* monoclinic HfO2 (space group P21/c), P on Hf's site, net spin 0 μB at charge +1 and 1 μB at charge 0, in a metastable form at charge +1: HISS + one-dimensional multiphonon theory with HSE06 coupling (remark: one charge is never the lowest (negative U); the carrier changes its orbital on the way; one vibration describes it poorly; the host also self-traps holes; such values missed their lab check badly, and real capture can be far faster) direct multiphonon capture cross-section at 300 K (hole capture at charge 0) 1.2e-18 cm²
* AlN, silicon-for-nitrogen substitution (Si_{N}), total magnetization (μB): 2 for q = +3, 3 for q = +2: r²SCAN + one-dimensional multiphonon theory with HSE06 coupling (remark: one charge is never the lowest (negative U); the spin is unsure; a lower electronic state was found; one vibration describes it poorly; the repulsion is overstated; such values missed their lab check badly, and real capture can be far faster) direct multiphonon capture cross-section at 300 K (hole capture at charge +2) 3.1e-22 cm²
* InGaZnO₄ (space group P2/m), mercury-for-gallium substitution (Hg_{Ga}), cation-ordered structure, total magnetic moment 1 μB for q = 0 and 0 μB for q = -1: r²SCAN + one-dimensional multiphonon theory with HSE06 coupling (remark: from an extrapolated curve; other routes probably dominate; such values missed their lab check badly, and real capture can be far faster) direct multiphonon capture cross-section at 300 K (hole capture at charge -1) 7.6e-17 cm²
* 4H-SiC (space group P6₃mc), silicon self-interstitial (Siᵢ), total magnetization (μB): 1 for q = -1, 0 for q = -2: HSE06 + one-dimensional multiphonon theory (remark: one charge is never the lowest (negative U); the carrier changes its orbital on the way; such values missed their lab check badly, and real capture can be far faster) direct multiphonon capture cross-section at 300 K (electron capture at charge -1) 3.3e-17 cm², direct multiphonon capture cross-section at 150 K (electron capture at charge -1) 9.9e-18 cm², direct multiphonon capture cross-section at 450 K (electron capture at charge -1) 5.5e-17 cm², direct multiphonon capture coefficient at 300 K (electron capture at charge -1) 6.6e-10 cm³/s, activation energy of the capture cross-section near 300 K (electron capture at charge -1) 0.04 eV
* low quartz (SiO₂), nitrogen-for-oxygen substitution (N_{O}), total magnetization (μB): 1 for q = 0, 0 for q = -1: r²SCAN + one-dimensional multiphonon theory with HSE06 coupling (remark: other routes probably dominate; such values missed their lab check badly, and real capture can be far faster) direct multiphonon capture cross-section at 300 K (electron capture at charge 0) 2.8e-23 cm²
* wurtzite GaN (space group P63mc), Ga on N's site, net spin 2 μB at charge +2 and 3 μB at charge +1: HISS + one-dimensional multiphonon theory with HSE06 coupling (remark: from an extrapolated curve; such values missed their lab check badly, and real capture can be far faster) direct multiphonon capture cross-section at 300 K (hole capture at charge +1) 8.7e-22 cm²
* hexagonal La₂O₃ (space group P3̄m1), lanthanum vacancy (V_{La}), total magnetization (μB): 1 for q = -2, 0 for q = -3: r²SCAN + one-dimensional multiphonon theory with HSE06 coupling (remark: one charge is never the lowest (negative U); the host also self-traps holes; from an extrapolated curve; near or past the s-wave limit, so it only shows fast capture; such values missed their lab check badly, and real capture can be far faster) direct multiphonon capture cross-section at 300 K (hole capture at charge -3) 3.9e-14 cm²
* Si, selenium at a substitutional site (Se_{Si}), total magnetization (μB): 1 for q = +1, 0 for q = 0: DD-r²SCAN + one-dimensional multiphonon theory with HSE06 coupling (remark: from an extrapolated curve; other routes probably dominate; such values missed their lab check badly, and real capture can be far faster) direct multiphonon capture cross-section at 300 K (electron capture at charge +1) 3.7e-18 cm²
* monoclinic ZrO2 (space group P21/c), interstitial F, net spin 1 μB at charge 0 and 0 μB at charge -1, in a metastable form at charge 0: DD-r²SCAN + one-dimensional multiphonon theory with HSE06 coupling (remark: the host also self-traps holes; from an extrapolated curve; near or past the s-wave limit, so it only shows fast capture; such values missed their lab check badly, and real capture can be far faster) direct multiphonon capture cross-section at 300 K (hole capture at charge -1) 1.5e-13 cm²
* β-Ga₂O₃ (space group C2/m), oxygen vacancy (V_{O}), on O bonded to 3 Ga at 1.87 Å on average, magnetization 1 μB per cell at charge +1 and 0 μB per cell at charge 0, not the lowest-energy form at charge +1: HISS + one-dimensional multiphonon theory with HSE06 coupling (remark: one charge is never the lowest (negative U); from an extrapolated curve; such values missed their lab check badly, and real capture can be far faster) direct multiphonon capture cross-section at 300 K (electron capture at charge +1) 3.8e-15 cm²
* β-Si3N4 (space group P63/m), Si on N's site next to a vacancy of N, on the N site with 3 Si neighbours at a mean 1.74 Å and the N site with 3 Si neighbours at a mean 1.74 Å, net spin 0 μB at charge 0 and 1 μB at charge -1, in a metastable form at charge 0: HSE06 + one-dimensional multiphonon theory (remark: one charge is never the lowest (negative U); from an extrapolated curve; other routes probably dominate; such values missed their lab check badly, and real capture can be far faster) direct multiphonon capture cross-section at 300 K (hole capture at charge -1) 6.3e-24 cm², direct multiphonon capture cross-section at 150 K (hole capture at charge -1) 2.7e-24 cm², direct multiphonon capture cross-section at 450 K (hole capture at charge -1) 2.5e-23 cm², direct multiphonon capture coefficient at 300 K (hole capture at charge -1) 7.3e-17 cm³/s, activation energy of the capture cross-section near 300 K (hole capture at charge -1) 0.06 eV
* ordered Hf₀.₅Zr₀.₅O₂ (space group Pc), platinum-for-hafnium substitution (Pt_{Hf}), μ_tot(q = -1) = 1 μB, μ_tot(q = -2) = 0 μB, q = -1 in a metastable atomic configuration: HSE06 + one-dimensional multiphonon theory (remark: the host also self-traps holes; from an extrapolated curve; other routes probably dominate; near or past the s-wave limit, so it only shows fast capture; depends on where the coupling is taken; such values missed their lab check badly, and real capture can be far faster) direct multiphonon capture cross-section at 300 K (hole capture at charge -2) 3.8e-16 cm², direct multiphonon capture cross-section at 150 K (hole capture at charge -2) 2.2e-16 cm², direct multiphonon capture cross-section at 450 K (hole capture at charge -2) 8.2e-16 cm², direct multiphonon capture coefficient at 300 K (hole capture at charge -2) 2.8e-09 cm³/s, activation energy of the capture cross-section near 300 K (hole capture at charge -2) 0.04 eV
* Ge, hydrogen interstitial (Hᵢ), μ_tot(q = 0) = 1 μB, μ_tot(q = -1) = 0 μB, q = 0 in a metastable atomic configuration: HISS + one-dimensional multiphonon theory with HSE06 coupling (remark: one charge is never the lowest (negative U); from an extrapolated curve; other routes probably dominate; such values missed their lab check badly, and real capture can be far faster) direct multiphonon capture cross-section at 300 K (electron capture at charge 0) 1e-19 cm²
* cubic In₂O₃, vanadium-for-indium substitution, In site in a shell of 6 O, mean radius 2.19 Å, charge states +2 and +1 with net moments of 0 μB and 1 μB respectively: HISS + one-dimensional multiphonon theory with HSE06 coupling (remark: the host also self-traps holes; the repulsion is overstated; such values missed their lab check badly, and real capture can be far faster) direct multiphonon capture cross-section at 300 K (hole capture at charge +1) 6.3e-22 cm²
* C (space group Fd-3m), Mo on C's site, net spin 0 μB at charge +2 and 1 μB at charge +1: HISS + one-dimensional multiphonon theory with HSE06 coupling (remark: the carrier changes its orbital on the way; such values missed their lab check badly, and real capture can be far faster) direct multiphonon capture cross-section at 300 K (hole capture at charge +1) 3.8e-23 cm²
* InP, indium vacancy (V_{In}), total magnetization (μB): 2 for q = -1, 1 for q = -2: r²SCAN + one-dimensional multiphonon theory with HSE06 coupling (remark: the same atoms are lower as another defect; the spin is unsure; the carrier changes its orbital on the way; from an extrapolated curve; other routes probably dominate; such values missed their lab check badly, and real capture can be far faster) direct multiphonon capture cross-section at 300 K (hole capture at charge -2) 3.2e-16 cm²